1. gas-phase reaction [BH2(NEt2)]2 → 2 BH2(NEt2): r²SCAN-D4//PBE0-D3(BJ) (remark: not checked against measurements) enthalpy change of dissociation at 298 K 82.4 kJ/mol
2. gaseous FeOF⁺, quintet, cation of: fluorooxoiron: B2GP-PLYP-D3(BJ)//ωB97X-D3(BJ) (remark: the triplet is spin-contaminated, so the true gap may differ much; a ground state's spin is unsure; spin-contaminated; an electronic state is unsure) E(triplet) − E(quintet) -0.04 eV
3. cubic copper (Cu) (space group Fm$\bar{3}$m), Ga on Cu's site at the 1/2⟨110⟩ 60° dislocation, dislocation with b = 1/2⟨110⟩ lying along ⟨110⟩ in the (111) slip plane, defect–image distance 7.6 Å along the line: GGA-PBEsol shortest interatomic distance to Ga at the core 2.46 angstrom, net charge of Ga at the dislocation core from Löwdin population analysis -1.46 e, distance of the lowest-energy site from the dislocation core centre 3.5 angstrom, excess Voronoi volume of the lowest-energy site, evaluated in the undecorated dislocation core 5.9 %
4. the reaction Ru(Me-amd)* + O* → Ru(CH3NC(CH2)NCH3)* + OH* on Ru(10-11), Me-amd: N,N'-dimethylacetamidinate: RPBE//rev-vdW-DF2 (remark: the barrier may be too low, as DFT didn't follow the whole path) activation energy E$_{a}$ (reference: reactants adsorbed separately) 0.81 eV
5. cubic molybdenum (Mo) (space group Im$\bar{3}$m), carbon at an interstitial site (C$_{i}$): LAK + defect scattering theory residual resistivity per atomic percent in the dilute limit 6.10 μΩ cm per at.%
6. HF adsorbed on fluorinated hexagonal La2O3(0001), with 15.0 F per nm², coverage 0.83 per nm², intact: RPBE-D3//r²SCAN+rVV10 (remark: not checked against measurements; one of several forms of this termination; the surface is metastable, as it has a lower form) adsorbate binding energy E$_{b}$ (more negative = stronger binding) -0.40 eV
7. unsupported 2-cation-layer slab model of the brookite TiO$_{2}$ (001) surface, indices defined for lattice constants 9.2, 5.4, 5.1 Å, nothing adsorbed: r²SCAN on r²SCAN+rVV10 geometries (remark: not checked against measurements; the film left that phase as it relaxed, and what it became depends on the search) surface excess energy per unit area relative to the parent crystal, averaged over both sides 0.716 J/m2, magnitude of the vacuum-level offset between the two faces 0.00 eV
8. an extra La atom in amorphous Ta36Si14N50, relaxed from the largest voids, mean over sites: r²SCAN (remark: not checked against measurements; a learned potential made the glass; the glass settled further at some sites) E$_{sol}$ (ref. bulk La) -1.49 eV
9. a-InGaZnO$_{4}$, O atom (bonded to 1 Ga and 3 Zn; 2.87 Å from the defect) at an O vacancy (charge 0; the missing O was bonded to 3 In and 1 Ga; nearest metals Ga at 1.4 Å, In at 1.9 Å, In at 2.2 Å, In at 2.6 Å and Ga at 3.4 Å): r²SCAN (remark: such values missed their lab check; a learned potential made the glass) electric quadrupole coupling constant C_Q of the O-17 nucleus -3.39 MHz, electric-field-gradient (EFG) asymmetry η 0.37
10. perovskite BaTiO3 with 1 Ti vacancy and 2 O vacancies in 8 formula units, lowest arrangement found, stress-free, space group Cm: r²SCAN+rVV10 (remark: not checked against measurements) effective co-ordination number of titanium 4.9, max. Ti displacement from ideal site 0.24 angstrom, max. O displacement from ideal site 0.29 angstrom
11. fragmentation of an isolated SiCl$_{2}$(NH$_{2}$)$_{2}$ molecule into SiCl$_{2}$(NH$_{2}$)⁻ and NH$_{2}$ upon electron attachment: B2GP-PLYP-D3(BJ)//ωB97X-D3(BJ) (remark: not checked against measurements) thermodynamic energy threshold E$_{thr}$ at 0 K 2.53 eV
12. amorphous SiO2 with 4.1 OH per nm², reaction O-H* + AlMe2(OiPr) → O-AlMe(OiPr)* + CH4 (AlMe2(OiPr) = isopropoxodimethylaluminium) at a full inhibitor layer of acetic acid (bound by AcOH + OH* → C2H3O2* + H2O; 3.4 per nm²), less one molecule per cell,, 1.45 nm² cell, gas at 10 Pa: transition-state theory on HSE06-D3(BJ)//r²SCAN+rVV10 (remark: not checked against measurements; one patch of a glass that a learned potential made; the slab has a lower form; with estimated vibrations) log10 of the surface reaction rate constant relative to the adsorbed state, k in s⁻¹, T = 250 °C 5.2
13. monoclinic HfO2 (space group P21/c), C on O's site next to interstitial H, on the O site with 3 Hf neighbours at a mean 2.08 Å, net spin 0 μB at charge +1 and 1 μB at charge 0: DD-r²SCAN + one-dimensional multiphonon theory with HSE06 coupling (remark: it has rearranged away from the named sites; a lower electronic state was found; one charge is never the lowest (negative U); the carrier changes its orbital on the way; one vibration describes it poorly; from an extrapolated curve; other routes probably dominate; near or past the s-wave limit, so it only shows fast capture; such values missed their lab check badly, and real capture can be far faster) direct MPE electron capture cross section at 300 K (initial charge +1) 2.1e-13 cm²
14. HfO$_{2}$:Mg (Pca2₁, 3.12% cation-site substitution, 1.56% of O sites vacant for charge balance), film orientation (111), biaxial strain -1%, one Hf$_{31}$MgO$_{63}$ SQS, switching path: uniform, via tetragonal: LDA (remark: the same calculation in r2SCAN+rVV10 missed its lab check; real films switch at far lower fields) E$_{c}$ (intrinsic, max. path slope, forward) 15.5 MV/cm, intrinsic E$_{c}$ from the steepest slope of the path (backward) 13.8 MV/cm
15. otherwise H-passivated 4H-SiC(11$\bar{2}$0), reaction SiHCl3(g) → SiCl3* + H* (dissociative adsorption; SiCl3 goes to the Si atom and H to the C atom) at two bonded surface atoms (bare Si and bare C), 1.07 nm² slab cell: HSE06-D3(BJ)//r²SCAN+rVV10 (remark: not checked against measurements) adsorption energy before reaction (negative if bound) -0.70 eV, overall reaction energy, from the separated reactants to the product -3.27 eV
16. isolated neutral K–Cu atom pair, lowest electronic state found, unrestricted calculation: scalar-relativistic r²SCAN S² expectation value at an internuclear distance of 0.2 Å 2.01, S² expectation value at an internuclear distance of 0.25 Å 0.00, S² expectation value at an internuclear distance of 0.3 Å 0.00, S² expectation value at an internuclear distance of 0.35 Å 0.00, S² expectation value at an internuclear distance of 0.4 Å 2.01, S² expectation value at an internuclear distance of 0.45 Å 2.02
17. hydroxylated wurtzite ZnO(10-10), with 3.0 terminal OH, 3.0 bridging OH and 3.0 H2O per nm², band of the symmetric O-H stretch of hydrogen-bonded OH2 bonded to Zn (4 modes per cell), 1.3 nm² cell: GGA-PBEsol (remark: not checked against measurements) absolute IR intensity A per cell (E-field perpendicular to the surface) 370 km/mol
18. reaction Al(Cp)* → Al* + (Cp)* on Al/Ir-terminated IrAl(110): rev-vdW-DF2 (remark: this method missed its lab check) E$_{a}$ from the adsorbed reactant 1.16 eV, E$_{a}$,app (from the gas-phase reactant) -2.18 eV
19. hexafluorobutadiene adsorbed on Si(100)-(2×1), with one OH and one H on each dimer, and every OH on the same side of the row, associative (non-dissociative) adsorption at 0.85 nm⁻²: HSE06-D3//r²SCAN+rVV10 (remark: not checked against measurements; at best metastable, as a reacted form is lower in r2SCAN+rVV10) adsorbate binding energy E$_{b}$ (more negative = stronger binding) -0.34 eV
20. Zn-Si co-doped wurtzite AlN with 12.5% Zn and 12.5% Si on the cation sites, cell relaxed to zero stress, single Al$_{36}$Zn$_{6}$Si$_{6}$N$_{48}$ SQS, all units switched together via the layered hexagonal phase: HSE06 on r²SCAN+rVV10 geometries computed E$_{g}$ (at the transition state) 3.5 eV
21. a-In-Ga-O (cation ratio In:Ga = 1:1), In atom (with a share of the trapped electrons; neighbours O at 2.10, 2.15, 2.19 and 2.30 Å; nearest metal In at 2.91 Å; 2.0 Å from the defect) at an O vacancy holding one H (charge -1; as H on metal; the missing O was bonded to 3 In and 1 Ga; nearest metals In at 2.0 Å, Ga at 2.1 Å, In at 2.2 Å, In at 2.4 Å and Ga at 3.2 Å): r²SCAN ΔSCF (remark: not checked against measurements; a learned potential made the glass; it may ionize in a larger cell; metals trap two of the electrons, and in HSE06 such forms are almost never as stable as charge +1; without the cell's charged background, about 0.2 eV higher per unit of positive charge) XPS chemical shift ΔE$_{b}$ of the In 3d level relative to its mean in the defect-free film -1.03 eV
22. In on Sn's site beside a vacancy of S in free-standing monolayer 1T-SnS2: r²SCAN+rVV10 (remark: a lower bound, as the guest's own compounds aren't counted; not checked against measurements) zero-charge defect formation energy, tin-rich growth conditions, solid In as reference phase 0.79 eV, zero-charge defect formation energy, sulfur-rich growth conditions, solid In as reference phase 0.10 eV
23. CrB-type scandium monosilicide (space group Cmcm), single-crystalline, (001) top surface, I ∥ [100], specularity parameter p = 0 at all surfaces: r²SCAN + a Boltzmann size-effect model (remark: not checked against measurements; its bulk resistivity comes from a calculation that missed its lab check) thin-film resistivity at 295 K and 5 nm thickness 116 μΩ·cm, thin-film resistivity at 295 K and 10 nm thickness 82.3 μΩ·cm, thin-film resistivity at 295 K and 20 nm thickness 64.2 μΩ·cm
24. gaseous In(allyl)Me, name: (allyl)(methyl)indium: ωB97M-V//ωB97X-D3(BJ) (remark: a structure keeps a stray imaginary mode) C 2p character of the excess-electron orbital in the relaxed anion 38 %, In 5s character of the excess-electron orbital in the relaxed anion 28 %, In 5p character of the excess-electron orbital in the relaxed anion 25 %, root-mean-square radius of the excess electron's orbital at the optimized anion geometry 2.3 angstrom